Crystal; Case; Theory; Remark; lg(r_net / s⁻¹) per site, competing pathways excluded, T = 150 °C; lg(r_net / s⁻¹) per site, competing pathways excluded, T = 250 °C; lg(r_net / s⁻¹) per site, competing pathways excluded, T = 350 °C
amorphous SiO2 with 4.1 OH per nm²; "reaction [C6H4N3]* + Mo(CO)6 → [C6H4N3]Mo(CO)5* + CO at a full inhibitor layer of benzotriazole (bound by benzotriazole + OH* → C6H4N3* + H2O; 2.1 per nm²), 1.45 nm² cell, gas at 10 Pa"; transition-state theory on ωB97M-V//r2SCAN+rVV10; "not checked against measurements; an unconfirmed saddle; one patch of a glass that a learned potential made; the slab has a lower form; with estimated vibrations"; -10.3; -8.4; -7.0